crystal, system, theory, remark, result
regular O atom near the interface of SiO2 on Si0.75Ge0.25(001) strained to Si, "0.5 Å into the amorphous SiO2 from interface 2, total charge +1, reaction: H in a bond of the channel → H on the interface's O", r²SCAN + harmonic transition-state theory, one path at one site in one model; an end point may not be fully relaxed; the reactants have a lower arrangement; only H's modes are counted; no tunnelling; not checked against measurements, H/D KIE for the forward step at 125 °C 2.7; H/D KIE for the forward step at 400 °C 1.9
aqueous cleavage of the Sn-O bond of Sn(CH3)2(OH)-OSn(OH)2CH3 (a cluster model of a tin-oxo resist) by F⁻, "explicit solvation by 3 further H2O, 1 mol dm⁻³ etchant, mechanism in which the metal first coordinates the new ligand", LC-ωPBE-D3(BJ)/SMD//B3LYP-D4, "this method missed its lab check; no saddle was found, so a constrained structure stands in for it; includes the metal's uptake of water; the metal may hold too few waters; forms with a further bridge, which can be much lower, were left out", Gibbs energy of the Sn–O cleavage transition state (TS2) at 25 °C measured from the reactants at infinite separation 26.5 kJ/mol
interstitial H near the interface of GeO2 on Ge(001), "2.5 Å into the Ge from interface 2, bonded to 1 O at charge +1, bonded to 1 Ge at charge -1", r²SCAN, one site in one model; includes a wider rearrangement of the stack; not converged with the cell's size; its depth differs with its charge; the same calculation in HSE06 missed its lab check, Fermi energy relative to the Ge VBM at which charge states +1 and -1 are equally stable 0.08 eV
"missing O atom with F added, near the boundary of amorphous ZrO2 on amorphous Al2O3", "depth in a-ZrO2 = 1.8 Å, relative to interface 1", HISS, one site in one model; a lower structure may be missing; not checked against measurements, "energy gain on capture of a free F atom (positive if bound), Fermi level at the a-ZrO2 valence band maximum 1.47 eV; binding energy of F relative to a free F atom (positive if bound), Fermi level at midgap of amorphous ZrO2 4.40 eV"
lone F ad-atom on Ru(10-10), -, transition-state theory on r²SCAN+rVV10 with PBEsol's prefactor, this method missed its lab check on barriers; the slab's magnetism may be an artefact, hopping rate per path in the easiest direction at 25 °C 1.4e+10 s⁻¹; hopping rate per path in the easiest direction at 100 °C 4.6e+10 s⁻¹; hopping rate per path in the easiest direction at 250 °C 1.9e+11 s⁻¹
"(OH + H)/Si0.5Ge0.5(100) (Si–OH and Ge–H on each dimer, alternate sides of the row)", "C atom (in C2H5Zn; bonded to 3 H and C) of reacted ZnEt2 (split into C2H5Zn (on Ge and O) and C2H5 (on Si)), adsorbed at an areal density of 0.82/nm²", PBEsol ΔSCF on r²SCAN+rVV10 geometries, not checked against measurements; one random arrangement of the alloy; other products may be lower, C 1s core-level shift (CLS) relative to C bonded to 3 H and C in gas-phase ZnEt2 -0.81 eV
clean W(110), "ordered monolayer of the thiol C18H38S (R-SH → RS* + ½ H2, R = octadecyl), Γ = 3.54 molecules nm⁻², 1/cell", rev-vdW-DF2, this kind of calculation missed its lab check, "SAM thickness (uncoated surface's top atom to molecules' top atom, H atoms excluded) 16.5 Å"
"amorphous mixed oxide of indium, gallium and zinc in the atomic proportions 1:3:6", "Ga atom (bonded to 4 O; 2.72 Å from the defect) at an O vacancy holding one H (charge -1; as H on metal; the missing O was bonded to 2 Ga and 2 Zn; nearest metals Zn at 1.8 Å, Zn at 2.2 Å, Ga at 2.7 Å, Ga at 3.1 Å and Ga at 3.4 Å)", HSE06 on r²SCAN geometries, "such values missed their lab check; a learned potential made the glass; it may ionize in a larger cell; metals trap two of the electrons, and in HSE06 such forms are almost never as stable as charge +1", NQCC C_Q for Ga-71 -33.3 MHz